| compound | symmetry | functional | result | expt. |
|---|---|---|---|---|
| triclinic boron trioxide | P1 | DD-r2SCANH | computed band gap 12.70 eV | B2O3 (amorphous): optical gap = 7.2 eV |
| orthorhombic Ti2RuOs3Ge2 | Cmmm | r²SCAN | net moment 0.00 μB/atom | - |